First-principles data

Calculations on AlTa$_{3}$C$_{2}$ MAX phase (biaxial ε$_{∥}$ = +2%, (0001) plane) with PET-OMAD-S (machine-learned potential) yield a strain energy of 9.584 meV atom⁻¹ and an avg. in-plane stress (+ = tension) of 5.579 GPa. Calculations on aluminum tantalate [P-4m2, tetragonal] (at 3 GPa) with HSE06@PBE yield a calculated smallest valence-to-conduction band gap at the same k-point of 5.078 eV. Calculations on Cu$_{2}$NiCo$_{2}$ [Imm2, orthorhombic] with EAM (force field) yield an average volume per atom of 11 Å³/atom. With vdW-DF-cx, we obtain for GaAl$_{2}$InP$_{3}$Sb [P1, triclinic] (lattice parameters set to InAl$_{2}$GaAs$_{3}$Sb values) a CBM effective mass of 0.08 m_0. With Stillinger-Weber (force field), we obtain for ZnCdSe$_{2}$ [P3m1, trigonal] an average volume per atom of 25 Å³/atom. Calculations on GaNiPtFe [F-43m, cubic] with MACE-MPA-0 (machine-learned potential) yield an average volume per atom of 14 Å³/atom. Calculations on WCoSi$_{2}$ [P4/mmm, tetragonal] with r²SCAN yield an average volume per atom of 12 Å³/atom. With PBE, we obtain for GeSi$_{5}$N$_{8}$ [Pm, monoclinic] (biaxial ε$_{∥}$ = +2.25%, (001) plane) a calculated energy band gap of 3.7 eV.